Simulation summary

cinnabar-type HgO was studied in revPBE+D3(BJ), where its energy relative to the Pnma structure equals 1.06 meV/atom.
GeS (F$\bar{4}$3m) was studied in optB88-vdW, where its energy relative to the Pnma structure equals 348.6 meV/atom.
PtSi (Pm$\bar{3}$m) was studied in GGA-PBEsol (remark: doubtful: it includes the strain energy of another functional's geometry), where its energy relative to the Pnma structure equals 435.4 meV/atom.